First-principles data

RPBE//rev-vdW-DF2 predicts that CF2C(O)CHC(CF3)O adsorbate on the aluminum-terminated (001) face of θ-CuAl2 (remark: the same calculation in rev-vdW-DF2 missed its lab check) has a formation energy (gas-phase reference states: H2O, CH4, HF, H2) of 9.18 eV. r2SCAN+rVV10//rev-vdW-DF2 predicts that Al(acac) adsorbed on Co(0001) (acac: acetylacetonate) (remark: the same calculation in rev-vdW-DF2 missed its lab check) has a formation energy referenced to solid Al and gas-phase CH4, H2O and H2 of 2.97 eV. optB86b-vdW on r2SCAN geometries predicts that a neutral vacant Ta site (Va_Ta) in hexagonal tantalum disilicide (space group P6_222) (remark: not checked against measurements) has an E_f (bulk Ta reference) of 3.09 eV. DFT (r2SCAN) predicts that F_i in a-In-Ga-Zn-O (In:Ga:Zn = 1:2:1) (at a site where it rests at charge -1 as a fluoride ion, with F bonded to Ga at 1.91 Å, Fermi level at the conduction band minimum, against ½F2) (remark: a learned potential made the glass; not checked against measurements; one site in one model) has a formation energy of the defect in the -1 charge state of -3.17 eV. rev-vdW-DF2 predicts that Al(CH3)2 adsorbed on Ru(10-15) (remark: this method missed its lab check; some starts fell apart, so it may be short-lived) has an E_f [reference phases: Al(s), CH4(g), H2(g)] of -1.41 eV. rev-vdW-DF2 gives CH2CHC adsorbed on Si-terminated PtSi(011) (axes b < a < c) (remark: this method missed its lab check) a formation energy relative to CH4(g) and H2(g) of 3.71 eV. HSE06 (relaxed in HSE06) gives the fluorine-on-oxygen substitutional defect in InGaZnO4 (amorphous, low density, 5.53 g/cm³) (at an O site originally bonded to Ga at 1.83 Å, Zn at 1.98 Å, In at 2.16 Å, Zn at 2.49 Å, Fermi level at the conduction band minimum, against ½F2 and ½O2) (remark: a learned potential made the glass; not checked against measurements; one site in one model; in a larger cell the conduction band may take its electrons) a formation energy of the defect in the -1 charge state of 0.52 eV. r2SCAN+rVV10//rev-vdW-DF2 gives CHCHC adsorbed on CoSi(100) exposing both Co and Si atoms (remark: the same calculation in rev-vdW-DF2 missed its lab check; the slab's lower magnetic state isn't used) a formation energy relative to CH4(g) and H2(g) of 4.02 eV. rev-vdW-DF2 gives W(C6H6) adsorbed on the W (110) facet (remark: this method missed its lab check) an E_f [reference phases: W(s), CH4(g), H2(g)] of 5.65 eV. DFT (r2SCAN) gives interstitial F in amorphous In-Ga-Zn oxide (In:Ga:Zn = 1:1:2) (at a site where it rests at charge -1 as a fluoride ion, with F bonded to Ga at 2.05 Å, In at 2.15 Å, Fermi level at the conduction band minimum, against ½F2) (remark: a learned potential made the glass; not checked against measurements; one site in one model) a formation energy of the defect in the -1 charge state of -2.79 eV. rev-vdW-DF2 predicts that SiBrI2 adsorbate on the silicon-terminated (111) face of TiSi2 in the C54 structure (remark: this method missed its lab check) has a formation energy (gas-phase reference states: HBr, SiH4, HI, H2) of -3.42 eV. r2SCAN+rVV10//rev-vdW-DF2 gives CHCHC adsorbed on the Rh(111) surface precovered with 4.0 × 10^14 N atoms/cm² (1.01 nm² cell) (remark: the same calculation in rev-vdW-DF2 missed its lab check on clean surfaces; the slab's lower magnetic state isn't used) a formation energy relative to CH4(g) and H2(g) of 3.76 eV and an adsorption energy relative to that on the clean surface (positive = destabilized) of 0.43 eV. RPBE//rev-vdW-DF2 gives Ti(C6H6) adsorbed on the Si-terminated TiSi(210) surface (b < c < a) (remark: the same calculation in rev-vdW-DF2 missed its lab check) an E_f [reference phases: Ti(s), CH4(g), H2(g)] of 6.80 eV. DFT (r2SCAN) predicts that interstitial O in non-crystalline In-Ga oxide of metal ratio In:Ga = 1:5 (at a site where it rests at charge 0 as a peroxide ion, with O bonded to Ga at 1.91 Å, Ga at 2.04 Å, and O bonded to Ga at 2.08 Å, Ga at 2.21 Å, Fermi level at the conduction band minimum, against ½O2) (remark: a learned potential made the glass; not checked against measurements, and a related check on crystals missed; one site in one model; includes a lasting rearrangement of the glass) has a formation energy of the defect in the 0 charge state of 0.46 eV and a formation energy of the defect in the -2 charge state of -1.52 eV. optB88-vdW//rev-vdW-DF2 predicts that Ta(HBr)(NH)Br4 adsorbed on N-terminated ε-TaN(10-11) (remark: the same calculation in rev-vdW-DF2 missed its lab check; some starts fell apart, so it may be short-lived) has a formation energy referenced to solid Ta and gas-phase HBr, NH3 and H2 of -7.07 eV. rev-vdW-DF2 gives COH adsorbed on IrAl(110) exposing both Al and Ir atoms (remark: this method missed its lab check) a formation energy E_f with respect to gaseous CH4, H2O and H2 of 1.43 eV. optB88-vdW//rev-vdW-DF2 gives SiCl2SiCl3 adsorbed on Si-terminated CoSi2(111) precovered with 2.7 Co per nm² (1.12 nm² cell) (remark: the same calculation in rev-vdW-DF2 missed its lab check on clean surfaces; an adsorbate has partly split) a formation energy E_f with respect to gaseous HCl, SiH4 and H2 of -6.55 eV and an adsorption energy relative to that on the clean surface (positive = destabilized) of -1.16 eV. hybrid DFT (HSE06) predicts that H_i near the o-HfO2(100)/a-SiO2 interface (0.8 Å into the amorphous SiO2 from interface 2, bonded to 1 O at charge +1, bonded to 2 Hf at charge -1, Fermi level at the VBM of orthorhombic HfO2, against H2 molecules) (remark: one site in one model; the H stays a proton, with its electrons on the stack's own atoms; not checked against measurements) has a formation energy, charge state 0 of 2.28 eV. RPBE//rev-vdW-DF2 predicts that CH3NCH adsorbed on Si-terminated IrSi(011) (axes b < a < c) (remark: the same calculation in rev-vdW-DF2 missed its lab check) has a formation energy E_f with respect to gaseous CH4, NH3 and H2 of 2.42 eV. optB88-vdW//rev-vdW-DF2 gives SiBrCl2 adsorbed on the Si-terminated (10-11) surface of hexagonal MoSi2 (remark: the same calculation in rev-vdW-DF2 missed its lab check) a formation energy (gas-phase reference states: HCl, SiH4, HBr, H2) of -3.23 eV. DFT (r2SCAN) predicts that two H trapped at one O vacancy in amorphous In–Ga–Zn–O with an In:Ga:Zn cation ratio of 5:1:3 (mean over sites, Fermi level at the conduction band minimum, against ½O2 and ½H2) (remark: a learned potential made the glass; not checked against measurements) has a formation energy of the defect in the +2 charge state of 1.56 eV and a formation energy of the defect in the 0 charge state of 3.77 eV. optB88-vdW//rev-vdW-DF2 gives iPr-amd adsorbed on Si-terminated NiSi2(111) (iPr-amd: N,N'-diisopropylacetamidinate) (remark: the same calculation in rev-vdW-DF2 missed its lab check) a formation energy E_f with respect to gaseous CH4, NH3 and H2 of 5.15 eV. DD-PBE0 gives F on O's site in amorphous In-Ga oxide (In:Ga = 1:2) (at an O site originally bonded to Ga at 1.87 Å, Ga at 1.88 Å, Ga at 2.04 Å, Fermi level at the conduction band minimum, against ½F2 and ½O2) (remark: a learned potential made the glass; not checked against measurements; one site in one model) a formation energy of the defect in the +1 charge state of 0.25 eV and a formation energy of the defect in the -1 charge state of 0.72 eV. DFT (r2SCAN) gives an O vacancy near the interface in HfO2/SiO2/Si(001) (2.2 Å into the amorphous SiO2 from interface 1, the upper (001) face of Si against SiO2, at a site bonded to 2 Si, Fermi level at the VBM of Si, against O2 molecules) (remark: one site in one model; not converged with the cell's size; not checked against measurements) a formation energy, charge state +2 of 7.91 eV and a formation energy, charge state +1 of 6.70 eV. r2SCAN+rVV10//rev-vdW-DF2 predicts that MoO2(CH3C(O)CHC(CH2)O)(acac) adsorbed on Mo(111) (acac: acetylacetonate) (remark: the same calculation in rev-vdW-DF2 missed its lab check) has a formation energy referenced to solid Mo and gas-phase CH4, H2O and H2 of 3.28 eV. RPBE//rev-vdW-DF2 gives Ru(PF3)2 adsorbed on Al-terminated RuAl(100) (remark: the same calculation in rev-vdW-DF2 missed its lab check) a formation energy referenced to solid Ru and gas-phase HF, PH3 and H2 of -4.09 eV. optB88-vdW//rev-vdW-DF2 gives CCCCC adsorbed on Al-terminated Al3Ta(110) (remark: the same calculation in rev-vdW-DF2 missed its lab check) a formation energy relative to CH4(g) and H2(g) of 9.22 eV. HSE06 (relaxed in HSE06) predicts that the Cl dopant at the O site of amorphous Ga-Zn-O with cation ratio Ga:Zn = 2:1 (at an O site originally bonded to Ga at 1.86 Å, Ga at 1.92 Å, Ga at 2.02 Å, Fermi level at the conduction band minimum, against ½Cl2 and ½O2) (remark: a learned potential made the glass; not checked against measurements; one site in one model) has a formation energy of the defect in the +1 charge state of 2.45 eV and a formation energy of the defect in the -1 charge state of 2.47 eV. HISS gives N vacancy close to the GaN(1-100)/SiO2 interface (1.8 Å into the GaN from interface 2, at a site bonded to 4 Ga, Fermi level at the VBM of GaN, against N2 molecules) (remark: one site in one model; not converged with the cell's size; not checked against measurements) a formation energy, charge state -2 of 12.89 eV. DFT (r2SCAN) gives the N dopant at the O site of amorphous In-Ga-O with cation ratio In:Ga = 2:1 (at an O site originally bonded to Ga at 1.90 Å, In at 2.03 Å, In at 2.18 Å, Fermi level at the conduction band minimum, against ½N2 and ½O2) (remark: a learned potential made the glass; not checked against measurements, and a related check on crystals missed; one site in one model) a formation energy of the defect in the +1 charge state of 4.76 eV and a formation energy of the defect in the -1 charge state of 4.80 eV. RPBE//rev-vdW-DF2 predicts that Ir(CH3NC(CH3)NCH2) on the Ir(111) surface (remark: the same calculation in rev-vdW-DF2 missed its lab check) has a formation energy referenced to solid Ir and gas-phase CH4, NH3 and H2 of 6.44 eV. rev-vdW-DF2 predicts that NiCl adsorbed on the Al(CH3)-precovered (7.5 nm⁻²), Al/Ni-terminated NiAl(110) surface (0.94 nm² cell) (remark: this method missed its lab check on clean surfaces; the layer rearranges into a higher form than its reference, and a lower one may exist; an adsorbed state may be short-lived) has an E_f [reference phases: Ni(s), HCl(g), H2(g)] of -0.39 eV and an adsorption energy relative to that on the clean surface (positive = destabilized) of 0.09 eV.